Calculated properties

| Compound | Symmetry | Functional | Formation energy [eV/atom] |
|---|---|---|---|
| Cs2FeF7 | I4/mmm | r²SCAN+U | -2.4 |